{"compound": "gaseous Sc(SH)3", "system": "name: tris(sulfanyl)scandium", "method": "ωB97M-V//ωB97X-D3(BJ)", "contribution of scandium 3d atomic orbitals to the molecular orbital holding the excess electron in the relaxed anion [%]": 60, "contribution of scandium 4s atomic orbitals to the molecular orbital holding the excess electron in the relaxed anion [%]": 22, "added-electron orbital character not attributable to occupied free-atom shells (geometry-optimized anion) [%]": 16, "√⟨r²⟩ of the excess-electron orbital at the anion's equilibrium structure [angstrom]": 1.6}